1. ThNaKF₆(0001) slab in P3̄, No. 147, K-terminated, with 3 F beneath, from the bulk band edges: DFT (r2SCAN) E_vac − E_VBM 7.70 eV
2. AlAs₀.₈₉₂P₀.₁₀₈ in F4̄3m, No. 216, randomly substituted solid solution: DFT (r2SCAN) mean atomic volume 22.6 Å³/atom